Simulation summary

Calculations on tetragonal CaAl₂Te₄ (P4/nbm) (-1% biaxial strain in the (001) plane) with SevenNet-l3i5 (machine-learned potential) yield an average volume per atom of 31.7 A^3/atom. With hybrid DFT (HSE06), we obtain for RbHS (Cmcm) an average volume per atom of 26.8 A^3/atom.